Simulation summary

(110) tetragonal RuNiAl2 surface (P4/mmm), t_film = 4.2 Å by r2SCAN meta-GGA -> surface formation energy 2.27 J/m²
hexagonal molybdenum monophosphide (MoP) (P63/mmc), (10-10) slab, t_film = 11.0 Å by GGA-PBEsol (remark: doubtful: it includes the strain energy of another functional's geometry) -> surface formation energy 1.80 J/m²
(110) fluorite-type cobalt disilicide surface (Fm-3m), t_film = 15.0 Å by PW91 (remark: doubtful: it includes the strain energy of another functional's geometry) -> surface formation energy 1.67 J/m²
(010) monoclinic ordered Sc0.5In0.5N surface (C2/m), t_film = 8.0 Å by PET-MAD-S 1.6 (machine-learned potential) -> surface formation energy 2.43 J/m²
tetragonal strontium nickel molybdate (Sr2NiMoO6) (I4/m), (100) slab, t_film = 5.6 Å by MACE-MPA-0 (machine-learned potential) (remark: not the ground state) -> surface formation energy 0.88 J/m²
orthorhombic hafnium dioxide (HfO2) (Pbca), (001) slab, t_film = 10.1 Å by vdW-DF-cx (remark: doubtful: it includes the strain energy of another functional's geometry) -> surface formation energy 2.01 J/m²
Cu2GeSe3 (Cc), (010) surface, 11.8 Å film by GGA-PBEsol -> surface formation energy 0.42 J/m²
rock-salt NaCl (Fm-3m), (110) surface, 4.0 Å film by GGA-PBE -> surface formation energy 0.27 J/m² [expt.: NaCl (Fm-3m): surface energy = 0.3 J/m² (single crystal)]
(001) monoclinic ordered Zr0.5Ti0.5O2 surface (C2/m), t_film = 19.4 Å by AM05 (remark: doubtful: it includes the strain energy of another functional's geometry) -> surface formation energy 1.17 J/m²
CoAu3Cu2Sn6 (P-3m1), (10-10) surface, 3.6 Å film by PET-OMat-S (machine-learned potential) -> surface formation energy 0.61 J/m²
(010) monoclinic FeNiB2 surface (P21/m), t_film = 7.5 Å by PET-OMat-S (machine-learned potential) -> surface formation energy 2.81 J/m²
(100) tetragonal Sr2ZrSnO6 surface (P4/mbm), t_film = 11.6 Å by rigid-ion Morse (force field) -> surface formation energy 1.76 J/m²